Simulation summary

crystal; space group; theory; remark; magnetic moment per atom [μ_B/atom]
CaScHf2N4; R-3m; r2SCAN; -; 0.0
LaZr2VO8; I-42m; r2SCAN; -; 0.0
monoclinic Ta3ZnSi5; #5; LDA; -; 0.0
tetragonal Ti3Re2NiCu3; #107; r2SCAN; -; 0.0
monoclinic K3Sr16Sm5As2S22; #8; r²SCAN+rVV10; 4f moments left out; 0.0
hexagonal scandium monosulphide (ScS); #194; PBEsol; -; 0.0
orthorhombic CaZn(NH2)2F2; #63; HSE06; -; 0.0
monoclinic BaSr2GeI2; #12; r²SCAN+rVV10; -; 0.0